Simulation summary

scandium-doped wurtzite GaN, 50% of cation sites, column-ordered along the c direction, stress-free, Ga24Sc24N48 cell, uniform polarization reversal through the layered hexagonal structure | HSE06 on r2SCAN+rVV10 geometries (remark: not checked against measurements) | ferroelectric switching energy barrier: 93.9 meV per formula unit
Al-doped polar orthorhombic (Pca2_1) ZrO₂ with Al on 6.25% of cation sites, compensating vacancies on 1.56% and uncompensated vacancies on 1.56% of the O sites, stress-free, one quasi-random Zr30Al2O62 cell, uniform polarization reversal with the polar and spacer layers swapping roles | r2SCAN+rVV10 (remark: not checked against measurements) | ferroelectric switching energy barrier: 48.4 meV per formula unit | energy difference between the reversed and initial states at fixed dopant positions: 45.9 meV per formula unit | spontaneous polarization Ps (half the switched charge along c): 42.6 μC/cm²
wurtzite GaN alloyed with La at 8.33% of the cation sites, (0001) film at -1% biaxial strain, one quasi-random Ga44La4N48 cell, lowest unconstrained path found for polarization reversal in 48 formula units | HSE06 on r2SCAN+rVV10 geometries (remark: not checked against measurements) | ferroelectric switching energy barrier: 79.1 meV per formula unit
indium-doped wurtzite AlN, 25% of cation sites, column-ordered along the c direction, stress-free, Al36In12N48 cell, lowest unconstrained path found for polarization reversal in 48 formula units | DFT-r2SCAN (remark: not checked against measurements) | ferroelectric switching energy barrier: 92.2 meV per formula unit
polar Pca2₁ phase of HfO₂ with 3.12 cat.% Sr and compensating vacancies on 1.56% of O sites, (001) film at -3% biaxial strain, one quasi-random Hf31SrO63 cell, lowest unconstrained path found for polarization reversal in 32 formula units | DFT (LDA) (remark: not checked against measurements; the path passes a structure below both polar states) | ferroelectric switching energy barrier: 32.2 meV per formula unit
polar orthorhombic (Pca21) HfO2 with Ti on 6.25% of the cation sites, (111) film at -1% biaxial strain, one quasi-random Hf30Ti2O64 cell, uniform polarization reversal with oxygen crossing the cation planes, through Pbcm | DFT-r2SCAN (remark: not checked against measurements) | ferroelectric switching energy barrier: 158.6 meV per formula unit | energy difference between the reversed and initial states at fixed dopant positions: -1.8 meV per formula unit | spontaneous polarization Ps (half the switched charge along c): 69.1 μC/cm²
wurtzite GaN alloyed with Sc at 33.3% of the cation sites, stress-free, one quasi-random Ga32Sc16N48 cell, lowest unconstrained path found for polarization reversal in 48 formula units | DFT (LDA) (remark: not checked against measurements) | ferroelectric switching energy barrier: 87.1 meV per formula unit
polar orthorhombic (Pca21) Hf0.5Zr0.5O2 with La on 6.25% of the cation sites and compensating vacancies on 1.56% of the O sites, (111) film at -1% biaxial strain, one quasi-random Hf15Zr15La2O63 cell, uniform polarization reversal through the tetragonal structure | DFT-r2SCAN (remark: not checked against measurements; the tetragonal structure is distorted) | ferroelectric switching energy barrier: 64.8 meV per formula unit | energy difference between the reversed and initial states at fixed dopant positions: 47.9 meV per formula unit | spontaneous polarization Ps (half the switched charge along c): 46.9 μC/cm²
wurtzite AlN alloyed with Sc at 16.7% of the cation sites, stress-free, one quasi-random Al40Sc8N48 cell, lowest unconstrained path found for polarization reversal in 48 formula units | r2SCAN+rVV10 (remark: not checked against measurements) | ferroelectric switching energy barrier: 76.8 meV per formula unit
orthorhombic Pca2_1 HfO₂ with Gd and Ti on 6.25% and 3.12% of the cation sites and compensating V_O on 1.56% of the O sites, stress-free, one quasi-random Hf29Gd2TiO63 cell, uniform polarization reversal through the tetragonal structure | DFT-PBEsol (remark: not checked against measurements; the tetragonal structure is distorted) | ferroelectric switching energy barrier: 43.7 meV per formula unit | energy difference between the reversed and initial states at fixed dopant positions: 2.3 meV per formula unit | spontaneous polarization Ps (half the switched charge along c): 49.0 μC/cm²
polar Pca2₁ phase of ZrO₂ with 6.25 cat.% Gd and compensating vacancies on 1.56% of O sites, (111) film at -2% biaxial strain, one quasi-random Zr30Gd2O63 cell, uniform polarization reversal with oxygen crossing the cation planes, through Pbcm | DFT-PBEsol (remark: not checked against measurements; the polar phase is strongly distorted) | ferroelectric switching energy barrier: 144.8 meV per formula unit | energy difference between the reversed and initial states at fixed dopant positions: 32.4 meV per formula unit | spontaneous polarization Ps (half the switched charge along c): 74.8 μC/cm²
polar orthorhombic (Pca21) ZrO2 with Al on 6.25% of the cation sites and compensating vacancies on 1.56% of the O sites, (001) film at -1% biaxial strain, one quasi-random Zr30Al2O63 cell, uniform polarization reversal with oxygen crossing the cation planes, through Pbcm | DFT (LDA) (remark: not checked against measurements) | ferroelectric switching energy barrier: 120.0 meV per formula unit | energy difference between the reversed and initial states at fixed dopant positions: 16.6 meV per formula unit | spontaneous polarization Ps (half the switched charge along c): 71.9 μC/cm²
Y- and F-doped o-HfO₂ (Pca2₁), Y on 6.25% of cation sites and F on 3.12% of anion sites, stress-free, one quasi-random Hf30Y2O62F2 cell, uniform polarization reversal with the polar and spacer layers swapping roles | DFT-PBEsol (remark: not checked against measurements; another path to the same state is lower) | ferroelectric switching energy barrier: 98.2 meV per formula unit
wurtzite AlN alloyed with B at 6.25% of the cation sites, stress-free, one quasi-random Al45B3N48 cell, uniform polarization reversal through the layered hexagonal structure | DFT (LDA) (remark: not checked against measurements) | ferroelectric switching energy barrier: 236.4 meV per formula unit | energy difference between the reversed and initial states at fixed dopant positions: 0.0 meV per formula unit
polar orthorhombic (Pca21) Hf₀.₅Zr₀.₅O₂ with La on 3.12% of the cation sites and Ta on 3.12% of the cation sites, stress-free, one quasi-random Hf15Zr15LaTaO64 cell, uniform polarization reversal with oxygen crossing the cation planes, through Pbcm | DFT-r2SCAN (remark: not checked against measurements) | ferroelectric switching energy barrier: 155.7 meV per formula unit | energy difference between the reversed and initial states at fixed dopant positions: 1.1 meV per formula unit | spontaneous polarization Ps (half the switched charge along c): 68.9 μC/cm²
wurtzite AlN with Zn on 8.33% of the cation sites and Si on 8.33% of the cation sites, (0001) film at -2% biaxial strain, one quasi-random Al40Zn4Si4N48 cell, uniform polarization reversal through the layered hexagonal structure | r2SCAN+rVV10 (remark: not checked against measurements) | ferroelectric switching energy barrier: 611.3 meV per formula unit | energy difference between the reversed and initial states at fixed dopant positions: 0.8 meV per formula unit | spontaneous polarization Ps (half the switched charge along c): 146.1 μC/cm²
polar orthorhombic (Pca21) ZrO2 with Ti on 6.25% of the cation sites, (001) film at -1% biaxial strain, one quasi-random Zr30Ti2O64 cell, uniform polarization reversal with the polar and spacer layers swapping roles | DFT (LDA) (remark: not checked against measurements) | ferroelectric switching energy barrier: 39.7 meV per formula unit | energy difference between the reversed and initial states at fixed dopant positions: 0.0 meV per formula unit | spontaneous polarization Ps (half the switched charge along c): 60.0 μC/cm²
polar Pca2₁ phase of ZrO₂ with 3.12 cat.% Mg and compensating vacancies on 1.56% of O sites, (001) film at -2% biaxial strain, one quasi-random Zr31MgO63 cell, uniform polarization reversal with the polar and spacer layers swapping roles | DFT-PBEsol (remark: not checked against measurements) | ferroelectric switching energy barrier: 45.1 meV per formula unit | energy difference between the reversed and initial states at fixed dopant positions: 25.2 meV per formula unit | spontaneous polarization Ps (half the switched charge along c): 56.1 μC/cm²
Mg and Si co-doped wurtzite GaN (12.5% and 12.5% of cation sites, respectively), stress-free, one quasi-random Ga36Mg6Si6N48 cell, lowest unconstrained path found for polarization reversal in 48 formula units | DFT-r2SCAN (remark: not checked against measurements) | ferroelectric switching energy barrier: 92.1 meV per formula unit
polar Pca2₁ phase of ZrO₂ with 6.25 cat.% Mg and compensating vacancies on 3.12% of O sites, stress-free, one quasi-random Zr30Mg2O62 cell, uniform polarization reversal with oxygen crossing the cation planes, through Pbcm | r2SCAN+rVV10 (remark: not checked against measurements) | ferroelectric switching energy barrier: 134.4 meV per formula unit | energy difference between the reversed and initial states at fixed dopant positions: 20.5 meV per formula unit | spontaneous polarization Ps (half the switched charge along c): 71.8 μC/cm²
wurtzite Al₀.₇₅Sc₀.₂₅N alloyed with La at 16.7% of the cation sites, (0001) film at -2% biaxial strain, one quasi-random Al28Sc12La8N48 cell, lowest unconstrained path found for polarization reversal in 48 formula units | DFT-PBEsol (remark: not checked against measurements; the path passes a structure below both polar states) | ferroelectric switching energy barrier: 26.6 meV per formula unit
polar orthorhombic (Pca21) Hf0.5Zr0.5O2 with Yb on 6.25% of the cation sites and compensating vacancies on 1.56% of the O sites, stress-free, one quasi-random Hf15Zr15Yb2O63 cell, lowest unconstrained path found for polarization reversal in 32 formula units | DFT-PBEsol (remark: not checked against measurements) | ferroelectric switching energy barrier: 38.5 meV per formula unit
V- and N-doped o-HfO₂ (Pca2₁), V on 6.25% of cation sites and N on 3.12% of anion sites, stress-free, one quasi-random Hf30V2O62N2 cell, uniform polarization reversal with the polar and spacer layers swapping roles | DFT-r2SCAN (remark: not checked against measurements) | ferroelectric switching energy barrier: 41.4 meV per formula unit | energy difference between the reversed and initial states at fixed dopant positions: 19.5 meV per formula unit | spontaneous polarization Ps (half the switched charge along c): 44.8 μC/cm²
wurtzite AlN alloyed with Sc at 33.3% of cation sites, where Sc-containing and Sc-free basal cation planes alternate, stress-free, Al32Sc16N48 cell, lowest unconstrained path found for polarization reversal in 48 formula units | DFT-PBEsol (remark: not checked against measurements) | ferroelectric switching energy barrier: 70.1 meV per formula unit
orthorhombic Pca2_1 Hf₀.₅Zr₀.₅O₂ with La and Sc on 3.12% and 3.12% of the cation sites and compensating V_O on 1.56% of the O sites, stress-free, one quasi-random Hf15Zr15LaScO63 cell, uniform polarization reversal with the polar and spacer layers swapping roles | HSE06 on r2SCAN+rVV10 geometries (remark: not checked against measurements; may be too low, as this method's own top may lie elsewhere; another path to the same state is lower) | ferroelectric switching energy barrier: 49.4 meV per formula unit
Mg and Hf co-doped wurtzite GaN (16.7% and 16.7% of cation sites, respectively), stress-free, one quasi-random Ga32Mg8Hf8N48 cell, lowest unconstrained path found for polarization reversal in 48 formula units | HSE06 on r2SCAN+rVV10 geometries (remark: not checked against measurements) | ferroelectric switching energy barrier: 80.6 meV per formula unit
polar orthorhombic (Pca21) Hf0.5Zr0.5O2 with S on 3.12% of the anion sites, stress-free, one quasi-random Hf16Zr16O62S2 cell, uniform polarization reversal with oxygen crossing the cation planes, through Pbcm | r2SCAN+rVV10 (remark: not checked against measurements) | ferroelectric switching energy barrier: 103.5 meV per formula unit | energy difference between the reversed and initial states at fixed dopant positions: 1.4 meV per formula unit | spontaneous polarization Ps (half the switched charge along c): 59.5 μC/cm²
wurtzite AlN alloyed with Lu at 33.3% of the cation sites, stress-free, one quasi-random Al32Lu16N48 cell, lowest unconstrained path found for polarization reversal in 48 formula units | HSE06 on r2SCAN+rVV10 geometries (remark: not checked against measurements) | ferroelectric switching energy barrier: 43.4 meV per formula unit
polar orthorhombic (Pca21) HfO₂ with Zr on 75% of the cation sites, stress-free, one quasi-random Zr24Hf8O64 cell, uniform polarization reversal with oxygen crossing the cation planes, through Pbcm | DFT (LDA) (remark: not checked against measurements) | ferroelectric switching energy barrier: 139.2 meV per formula unit | energy difference between the reversed and initial states at fixed dopant positions: 0.0 meV per formula unit | spontaneous polarization Ps (half the switched charge along c): 66.4 μC/cm²
wurtzite Al₀.₆₇Sc₀.₃₃N alloyed with Lu at 4.17% of the cation sites, stress-free, one quasi-random Al30Sc16Lu2N48 cell, uniform polarization reversal through the layered hexagonal structure | DFT-r2SCAN (remark: not checked against measurements) | ferroelectric switching energy barrier: 89.3 meV per formula unit | energy difference between the reversed and initial states at fixed dopant positions: 0.6 meV per formula unit | spontaneous polarization Ps (half the switched charge along c): 107.0 μC/cm²
polar Pca2₁ phase of HfO₂ with 6.25 cat.% Al and compensating vacancies on 1.56% of O sites, (111) film at +2% biaxial strain, one quasi-random Hf30Al2O63 cell, uniform polarization reversal through the tetragonal structure | r2SCAN+rVV10 (remark: not checked against measurements; the tetragonal structure is distorted) | ferroelectric switching energy barrier: 45.0 meV per formula unit | energy difference between the reversed and initial states at fixed dopant positions: 37.1 meV per formula unit | spontaneous polarization Ps (half the switched charge along c): 35.3 μC/cm² | Ps (⊥ film plane): 20.1 μC/cm²
Mg and Zr co-doped wurtzite GaN (16.7% and 16.7% of cation sites, respectively), stress-free, one quasi-random Ga32Mg8Zr8N48 cell, lowest unconstrained path found for polarization reversal in 48 formula units | r2SCAN+rVV10 (remark: not checked against measurements) | ferroelectric switching energy barrier: 89.4 meV per formula unit